| formula | symmetry | case | method | remark | result |
|---|---|---|---|---|---|
| monoclinic Fe₂Pd₈Ag | C2/m | - | EAM (force field) | without LO-TO splitting | ω_max(Γ) 217 cm^-1 |
| rhombohedral CaLa₂Ir | R3̄m | (112̄0) surface, 8.3 Å thick film | BEEF-vdW | - | work function φ 3.05 eV |
| monoclinic MoVPtWSe₈ | P2 | - | DFT (LDA) | doubtful: it includes the strain energy of another functional's geometry | formation enthalpy -0.45 eV per atom |
| FeCo4Al5 | P4/mmm | - | DFT-PBEsol | - | unit-cell parameter a 2.824 Å; unit-cell edge length c 14.15 Å |